## CHCCHCHC(ads) → CHCHC(ads) + CHC(ads) on ε-TaN(10-11) (N termination)
RPBE//rev-vdW-DF2 results
remark: not checked against measurements
ΔE of reaction with adsorbates at infinite separation: -0.01 eV

## reaction Sc(MeCp)2* + H* → Sc(MeCp)* + MeCpH* on Al/Sc-terminated Al3Sc(111), MeCpH: 1-methylcyclopentadiene
r2SCAN+rVV10//rev-vdW-DF2 results
remark: this method puts whole depositions too far uphill
ΔE of reaction with adsorbates at infinite separation: 0.68 eV